DFT results

r2SCAN gives Al1 N5 Zr3 [P-6m2] a volume of 13 Å³/atom. PBEsol+DMFT at 600 K with a fixed double counting predicts that Ca5 La3 N12 Ni2 Ti4 [Amm2] (double counting: fixed, bands: pbesol, kelvin: 600) has a magnetic ions' share of the states at the poorer edge of the gap by DMFT, taken as 0 if there is no gap or a wide band sets it of 0.00 %.